First-principles data

Crystal  Symmetry  Case  Functional  Formation energy [eV/atom]  lab value
MnP-type iron(III) phosphide  Pnma, No. 62  no spin  r²SCAN  -0.4  FeP (Pnma): formation enthalpy -30 kcal/mol, or -0.65 eV/atom (298 K)
Al6 Cr1  P312, No. 149  -  r²SCAN  -0.1  -
dibarium diphosphate (Ba2P2O7)  C2/m, No. 12  -  GGA-PBE  -2.7  -
Mn1 Ni1 Y1  C2/m, No. 12  -  r²SCAN  -0.3  -
wurtzite-stannite Ag2HgSnS4  -  -  r2SCAN+rVV10  -0.3  -
Ag3 As2 Cs3  R-3m, No. 166  -  r²SCAN  -0.4  -
Ca1 F6 Ge1 Sn1  Cc, No. 9  -  GGA-PBE  -2.8  -
I1 Mg2 P1  R-3m, No. 166  -  r2SCAN+rVV10  -0.9  -
Cl5 Cr2 Cs2 F1  Cc, No. 9  -  r2SCAN+U+rVV10  -2.0  -
CrFeNi2  P42/mmc  -  r²SCAN  0.0  -
Cs1 F6 Ga1 Zn1  Imma, No. 74  -  HSE  -2.8  -
Na2NiPdF6  P21/c  -  r2SCAN+U  -2.3  -
Co3Fe2F15  P1  -  r2SCAN+U  -2.3  -
RbCoO2  R-3m  -  GGA-PBE  -1.0  -
V4Se8SI4  P4/nmm  -  r2SCAN+rVV10  -0.7  -
Cu2 Ge1 Mn2 S5  C2, No. 5  -  r²SCAN  -0.7  -
Mn8Al7Si9  P4mm  -  r²SCAN  -0.3  -
N1 Tc2  P6_3/mmc, No. 194  -  GGA-PBEsol  -0.3  -
Hf3 Ni2 Re2 Ti1  P-4m2, No. 115  -  r²SCAN  -0.4  -
Al1 Li1 Pd1 Zr1  F-43m, No. 216  -  r2SCAN+rVV10  -0.7  -
Gd1 Ni1 Si1  Pnma, No. 62  -  r²SCAN  -0.8  -
Mo1 Ti5 Zr3  P-62m, No. 189  -  r²SCAN  0.1  -
manganese(II) chromate (MnCrO4)  Cmcm, No. 63  -  r2SCAN+rVV10  -2.0  -
C8 Cl2 Y5  C2/m, No. 12  -  GGA-PBE  -0.6  -